r2SCAN meta-GGA gives interstitial N at the C core of the vacancy-type Frank partial dislocation in hexagonal silicon carbide (P6₃mc, #186) (4H polytype, Burgers vector 1/4[0001], line along ⟨11-20⟩, fault plane (0001), lowest core structure found, one defect per 12.3 Å of line) a nearest-neighbor distance of N at the dislocation core, charge state +1 of 1.38 angstrom, a Löwdin atomic charge of N at the dislocation core (defect charge state +1) of -0.68 e, a lowest-energy site to core center distance (q = +1) of 2.1 angstrom and a ΔV/V (Voronoi) of its most favorable site in the clean core (q = +1) of 2.9 %. r²SCAN on HSE06 geometries gives B_Si–F_O in hafnon (hafnium silicate) (charge -1, spin 1/2, about Cs symmetry, nucleus: O with 1 Si at 1.65 Å and 2 Hf at 2.10 to 2.11 Å, 2.66 Å from the atom with the most spin) (remark: this charge is never the stable one; in a test radical the isotropic part was over 25% off the all-electron value) a ¹⁷O Fermi contact term of -65.4 MHz and an anisotropic ¹⁷O hyperfine coupling constant b (A∥ = a + 2b) of -7.19 MHz. rev-vdW-DF2//r²SCAN+rVV10 predicts that the reaction Hf* + DME(g) → Hf(DME)* (DME = 1,2-dimethoxyethane) at a top Hf atom (originally bonded to 6 F; already out on the surface, 6.3 Å from its lattice site) on fluorinated monoclinic HfO2(-111), with 18.3 F per nm² (in a rebuilt form of the surface, 1.31 nm² cell) (remark: not checked against measurements; includes a rearrangement of the surface; the surface has many rebuilt forms, and lower ones may exist; the surface is metastable, as it has a lower form) has a reaction energy of the ligand's uptake of -2.09 eV. transition-state theory on r²SCAN+rVV10 predicts that a single Zn atom adsorbed on Ta(100) (remark: this method missed its lab check on barriers) has a rate constant k_hop(25 °C) per path, easiest direction of 1.6 s⁻¹, a rate constant k_hop(100 °C) per path, easiest direction of 510 s⁻¹, a rate constant k_hop(250 °C) per path, easiest direction of 380000 s⁻¹ and a rate constant k_hop(400 °C) per path, easiest direction of 1.5e+07 s⁻¹. PW6B95-D3(BJ)//ωB97X-D3(BJ) predicts that the gas-phase protolysis Si(CH3)3(N(CH3)2) + HBr → SiBr(CH3)2(N(CH3)2) + CH4 (remark: the same calculation in ωB97M-V missed its lab check on activation energies) has a 298 K activation enthalpy for the singlet channel measured from the separated-reactant asymptote of 102.2 kJ mol⁻¹. PBEsol + Kubo-Greenwood predicts that amorphous-phase Ta₆₀Al₁₅N₂₅ (melt-quenched, atoms at rest) (remark: the same calculation in r2SCAN missed its lab check on glasses; a learned potential made the glass) has a resistivity at 0 K of 201 μΩ·cm. HSE06 hybrid DFT gives La_Zr–Va_O in monoclinic zirconia (P2₁/c, #14) (charge -2, spin 1/2, on the O site with 3 Zr at a mean 2.09 Å, about C1 symmetry, nucleus: O with 3 Zr at 2.06 to 2.14 Å, 3.72 Å from the atom with the most spin) a site-projected net spin of p character (PAW sphere) of 0.012 electrons. HSE06 ΔSCF on HSE06+D3(BJ) geometries gives an added Cl atom (bonded to 2 Hf at 2.44 to 2.74 Å with an angle of 94°; 1.0 Å into the amorphous HfO2 from the interface) at an O dangling bond (backed by two Hf) with Cl in place of the O (charge 0; 1.0 Å into the amorphous HfO2 from the interface) in a stack of amorphous HfO2 on monolayer WS2 (remark: atoms' shifts narrowly missed their lab check; one small model of the interface) a Cl 2p3/2 BE with respect to the VBM of monolayer WS₂ (calibrated to one measured peak) of 197.15 eV. r²SCAN+rVV10 gives a free-standing (01-11) La₂O₃ slab (hexagonal, P-3m1) comprising 6 cation layers (indexed on a 3.9 × 3.9 × 6.1 Å cell, 2×1 cell, with 8 H2O taken up on each face per 55 Å² cell) (remark: not checked against measurements) a mean cation–anion bond length in cation layer 1 (numbered from the surface, average of the two faces) of 2.502 angstrom, a mean cation–anion bond length in cation layer 2 (numbered from the surface, average of the two faces) of 2.447 angstrom and a mean cation–anion bond length in cation layer 3 (numbered from the surface, average of the two faces) of 2.453 angstrom. r2SCAN meta-GGA predicts that a Zn atom (bonded to 4 O; 3.21 Å from the defect) at an O vacancy holding two H (charge 0; as two H on metals; the missing O was bonded to 2 In and 2 Zn; nearest metals Zn at 1.8 Å, In at 2.2 Å, In at 2.4 Å, Zn at 2.6 Å and Ga at 3.3 Å) in amorphous In-Ga-Zn-O (In:Ga:Zn = 1:1:2) (remark: not checked against measurements; a learned potential made the glass; with the core hole its sign may differ) has an initial-state Zn 1s binding energy relative to the average for zinc in the defect-free film of -0.14 eV and an initial-state contribution to the Zn 1s binding energy shift, referenced to the same atom with no defect present of -0.07 eV. detailed balance with unit sticking on r²SCAN+rVV10//rev-vdW-DF2 gives SiCl3N(CH3)2 adsorbed on Ni/Si-terminated NiSi(010) (axes b < a < c) (remark: the same calculation in rev-vdW-DF2 missed its lab check on binding energies) a log10(k_d/s⁻¹) for desorption at 200 °C of 9.8, a log10(k_d/s⁻¹) for desorption at 300 °C of 11.1 and a log10(k_d/s⁻¹) for desorption at 400 °C of 11.9. r²SCAN+rVV10 gives the band of the bend of OH bonded to Si (mixed with the bend of CH bonded to two C and Ru; the 2nd highest in wavenumber of 3 such; one mode per cell) at the reacting site before the step O-Ru(C5H5)(CO)2* + H2O → O-Ru(OH)(CO)2* + CpH (earlier: RuCpEt(CO)2 binds at O-H and loses Et as C2H6) on α-cristobalite SiO₂(101) surface with 4.9 single silanol groups per nm² (1.6 nm² cell) (remark: not checked against measurements) an infrared intensity per cell for polarization perpendicular to the surface of 14 km/mol. binary-encounter-Bethe (BEB) theory on G0W0 levels//ωB97X-D3(BJ) gives gaseous PMe2(SiMe3) (name: dimethyl(trimethylsilyl)phosphine) (remark: not checked against measurements) a rate coefficient for ionization by electron impact (Maxwell–Boltzmann distribution, k_BT_e = 2 eV) of 8.8e-16 m³/s, a rate coefficient for ionization by electron impact (Maxwell–Boltzmann distribution, k_BT_e = 3 eV) of 6.2e-15 m³/s, a rate coefficient for ionization by electron impact (Maxwell–Boltzmann distribution, k_BT_e = 5 eV) of 3.7e-14 m³/s and a rate coefficient for ionization by electron impact (Maxwell–Boltzmann distribution, k_BT_e = 10 eV) of 1.8e-13 m³/s. RPBE//r²SCAN+rVV10 predicts that the reaction Ti* + 4 F* + 4 SiH4(g) → Ti vacancy + TiH4(g) + 4 SiH3F(g) at a top Ti atom (originally bonded to 4 O and 2 F) on anatase TiO₂(101) after fluorination to 10.3 F nm⁻² (1.16 nm² cell) (remark: r2SCAN+rVV10 missed its lab check on which materials etch) has an overall energy of reaction per atom etched of 6.02 eV. DD-PBE0 on HSE06 geometries gives the point defect Cr_C in cubic diamond (carbon) (charge -1, spin 1/2, about D2d symmetry, nucleus: C with 4 C at 1.53 to 1.55 Å, 3.91 Å from the atom with the most spin, mean of 4 alike) a ¹³C Fermi contact term a of 1.19 MHz, a b(¹³C) (where A∥ = a + 2b) of 0.43 MHz and a N↑ − N↓ in the atom's Voronoi cell of 0.001 electrons. HSE06 hybrid DFT predicts that Al on Mg's site next to Sc on Mg's site in MgO (Fm-3m) (charge +1, spin 1/2, about C2v symmetry, nucleus: O with 1 Al at 1.93 Å, 4 Mg at 2.05 to 2.35 Å and 1 Sc at 2.20 Å, 2.2 Å from the atom with the most spin, mean of 2 alike) has a site-projected net spin of p character (PAW sphere) of 0.006 electrons.